DFT results

crystal  case  functional  remark  Si 2p ΔBE due to the defect (initial state, single atom, r = 1.2 Å from the defect centre) [eV]  Si 2p ΔBE due to the defect (initial state, single atom, r = 1.3 Å from the defect centre) [eV]  initial-state O 1s core-electron binding energy shift (ΔCEBE) induced by the defect on one atom lying 2.3 Å from its centre, the lower in value of 2 classes at that radius [eV]  defect-induced O 1s core-level binding energy shift (initial-state approximation, single atom at 2.3 Å from the defect centre, higher-valued of 2 groups there) [eV]  O 1s ΔBE due to the defect (initial state, single atom, r = 2.5 Å from the defect centre) [eV]  initial-state Si 2p core-electron binding energy shift (ΔCEBE) induced by the defect on one atom lying 3.1 Å from its centre, the lower in value of 2 classes at that radius [eV]
Si(110)–SiO<sub>2</sub> interface  O vacancy (charge 0; 0.6 Å into the amorphous SiO2 from the interface; nearest its centre are Si at 1.2 Å, Si at 1.3 Å and O at 2.3 Å) in a stack  PBEsol on HSE06 geometries  atoms' shifts narrowly missed their lab check; one small model of the interface  0.09  -0.34  0.09  0.16  0.00  0.17